α-cristobalite SiO2(101) with 4.9 single silanols per nm², reaction O-AlMeCl* + N2H4 → O-AlCl(NHNH2)* + CH4 (co-reactant's ligand exchange; following O-H* + AlMe2Cl → O-AlMeCl* + CH4; the grafted Al is bonded to one O and one OH of the surface), 1.63 nm² cell by r2SCAN+rVV10 => length of the new Al-N bond in the product 1.82 Å, length of the new H-O bond in the product 1.01 Å
low-density amorphous InGaZnO4 (4.75 g/cm³), O atom (neighbours Ga at 1.86 Å (which has 4 O), Zn at 2.06 Å (3 O), Zn at 2.09 Å (4 O), In at 2.20 Å (4 O); 6.91 Å from the defect) at an O vacancy (charge +1; the missing O was bonded to 1 In, 1 Ga and 2 Zn; nearest metals Ga at 2.0 Å, In at 2.1 Å, Zn at 2.7 Å, Zn at 2.8 Å and In at 3.3 Å) by HSE06 on r2SCAN geometries (remark: not checked against measurements; a learned potential made the glass; this form is never the stable one in HSE06) => isotropic ¹⁷O hyperfine coupling -76.5 MHz, principal ¹⁷O hyperfine value (smallest in size) -66.6 MHz, principal ¹⁷O hyperfine value (middle in size) -66.7 MHz, principal ¹⁷O hyperfine value (largest in size) -96.1 MHz
Si (silicon) [Fd-3m, cubic], interstitial Mg at the full screw dislocation core, Burgers vector 1/2⟨110⟩, line along ⟨110⟩, core structure: glide set, reconstructed with a double period, one defect per 15.4 Å of line by HSE06 on r2SCAN geometries (remark: the same calculation in r2SCAN missed its lab check; the clean core has a lower form, which was corrected for; an electronic state is unsure) => binding energy to the dislocation (positive if they attract, Fermi level at mid-gap, charge +1 at the core and +2 in the bulk) 1.11 eV, binding energy to the dislocation (positive if they attract, charge +2) 1.04 eV, binding energy to the dislocation (positive if they attract, charge +1) 1.46 eV
a free-standing (011) film of 8 cation layers cut from polar orthorhombic (Pca21) Hf0.5Zr0.5O2, polar axis c, Hf and Zr in alternate planes, 1×2 cell, with 3 × (F⁻ added on the positive face and O replaced by F on the negative face) per 75 Å² cell by PBEsol on r2SCAN+rVV10 geometries (remark: not checked against measurements; it may have no barrier to the lower form; only metastable) => vacuum level at the polarization's positive face minus that at its negative face -0.03 eV
an extra Pd atom in amorphous Ta4N, relaxed from the largest voids, mean over sites by PBEsol on r2SCAN geometries (remark: the same calculation in r2SCAN missed its lab check; a learned potential made the glass; single hops understate the barrier to diffusion) => barrier of the easiest single hop 2.04 eV, solution energy at the easiest hop's saddle (against bulk Pd) 1.29 eV
bare Co(0001) surface, surface Co atom (bonded to 9 Co, and to Zn of the adsorbate; level with the adsorbate-free surface's top heavy atom; one of 3 alike) beside reacted ZnMe2 (split into CH3Zn (on Co) and CH3 (on Co)), coverage 1.19 × 10¹⁴ cm⁻² by RPBE ΔSCF on r2SCAN+rVV10 geometries (remark: its lab check passed, but had no case like this; its calibration, in a metal, may not carry over; other products may be lower; about the mean of a spin-split line) => core-level Co 2p3/2 binding energy (from the Fermi level, calibrated to one measured line) 778.18 eV
MoC (molybdenum monocarbide) [P-6m2, hexagonal], germanium diffusion via vacancies, C-substitutional, in a pair with V_C, rich limits at Δμi = 0 or zero vacancy formation energy, whichever is reached first, without other compounds by r2SCAN meta-GGA (remark: this method missed its lab check; diffusion in real samples may be far faster) => activation energy of diffusion with equilibrium vacancies (Mo-rich) 4.33 eV, activation energy of diffusion with equilibrium vacancies (C-rich) 4.76 eV
α-aluminum oxide, ruthenium interstitial, charge +1, spin 1/2, about Ci symmetry, nucleus: Al with 6 O at 1.84 to 1.97 Å, 3.67 Å from the atom with the most spin, mean of 2 alike by HSE06 hybrid DFT (remark: the isotropic part lacks core polarization) => principal ²⁷Al hyperfine value (smallest in size) 1.14 MHz, principal ²⁷Al hyperfine value (middle in size) 1.21 MHz, principal ²⁷Al hyperfine value (largest in size) 2.35 MHz
rutile TiO2 [P42/mnm], Y on Ti's site, charge 0, spin 1/2, about C1 symmetry, nucleus: O with 2 Ti at 1.89 to 1.90 Å and 1 Y at 2.18 Å, 2.67 Å from the atom with the most spin by r2SCAN on HSE06 geometries => quadrupole coupling eQVzz/h of ¹⁷O -1.40 MHz, net spin on the atom (in its Voronoi cell) 0.032 electrons
pristine monoclinic HfO2(001), surface Hf atom (bonded to 6 O; 0.8 Å below the adsorbate-free surface's top heavy atom) beside intact adsorbed AlMe2(OiPr), coverage 0.95 × 10¹⁴ cm⁻² by r2SCAN ΔSCF on r2SCAN+rVV10 geometries (remark: its lab check passed, but had no case like this; the surface is metastable, as it has a lower form; its calibration, in a metal, may not carry over; at best metastable, as a reacted form is lower; a bond of the surface opens; less sure for a transition metal in a compound) => core-level Hf 4f7/2 binding energy (from the vacuum level of the adsorbate-free surface, calibrated to one measured line) 22.10 eV
bixbyite In2O3 [Ia-3], Zn on In's site, C2-symmetric In site, neutral, 1 unpaired electron, 1e20 defects/cm³ by PBEsol (partly with r2SCAN force constants) + T-matrix and Boltzmann transport (remark: the same calculation in r2SCAN missed its lab check; leaves out scattering by the defect's spin or reorientation; the change in the bonds probably reaches beyond the atoms calculated; sensitive to a small gap between the defect's levels) => mean phonon-defect scattering rate from the mass change alone (0.5 THz) 0.0031 ns⁻¹, mean phonon-defect scattering rate from the mass change alone (1 THz) 0.049 ns⁻¹, mean phonon-defect scattering rate from the mass change alone (1.5 THz) 0.24 ns⁻¹, mean phonon-defect scattering rate from the mass change alone (2 THz) 0.80 ns⁻¹, mean phonon-defect scattering rate from the mass change alone (3 THz) 4.5 ns⁻¹, mean phonon-defect scattering rate from the mass change alone (4 THz) 18 ns⁻¹
wurtzite GaN containing 33.3 at.% gadolinium relative to total cations, (0001) epitaxial film, biaxial strain of 0%, alloy modelled by one Ga32Gd16N48 SQS, spatially uniform P reversal passing through hexagonal BN-like layers by DFT-LDA => spontaneous polarization (half the charge switched along c) 109.5 μC/cm²